First-principles data

Calculations on intermetallic FeCoNi (space group Imm2) with LDA yield a distance from Co to its farthest first-shell neighbor of 2.444 Å.